With DD-PBE0, we obtain for rhombohedral cesium potassium gold arsenide Cs3K2AuAs2 (R-3m) a calculated energy gap of 1.50 eV.
With PET-MAD-S 1.6 (machine-learned potential), we obtain for Sn2BeCd3Se6 (P3m1) a heat of formation of -0.51 eV/atom.